Calculated properties

Hg2P3Cl (space group C2/c), free holes by r2SCAN + SOC => thermopower S with 1e+18 carriers/cm³ at 300 K 498 μV/K, thermopower S with 1e+19 carriers/cm³ at 300 K 304 μV/K, thermopower S with 1e+20 carriers/cm³ at 300 K 134 μV/K, thermopower S with 1e+21 carriers/cm³ at 300 K 43 μV/K
BiAlAsO6 (space group P-31c), free holes by r2SCAN + SOC (remark: The undoped crystal's own electrons and holes change the coefficient by 10 μV/K or more up to 10²¹ per cm³ at 300 K, up to 10²¹ at 600 K and up to 10²¹ at 900 K, and the second set's often at heavier doping and lower temperature too. Those values hang on the overlap, and on giving electrons and holes the same relaxation time. r2SCAN can close a real gap. HSE06 gives these bands no gap) => thermopower S with 1e+18 carriers/cm³ at 300 K 3 μV/K, thermopower S with 1e+19 carriers/cm³ at 300 K 3 μV/K, thermopower S with 1e+20 carriers/cm³ at 300 K 6 μV/K, thermopower S with 1e+21 carriers/cm³ at 300 K 26 μV/K
tetragonal PbO, free holes by HSE06 + SOC => thermopower S with 1e+18 carriers/cm³ at 300 K 615 μV/K, thermopower S with 1e+19 carriers/cm³ at 300 K 417 μV/K, thermopower S with 1e+20 carriers/cm³ at 300 K 218 μV/K, thermopower S with 1e+21 carriers/cm³ at 300 K 50 μV/K
La2ZnTi2O8 (space group P-4m2), electrons by HSE06 + SOC => thermopower S with 1e+18 carriers/cm³ at 300 K -566 μV/K, thermopower S with 1e+19 carriers/cm³ at 300 K -368 μV/K, thermopower S with 1e+20 carriers/cm³ at 300 K -171 μV/K, thermopower S with 1e+21 carriers/cm³ at 300 K -29 μV/K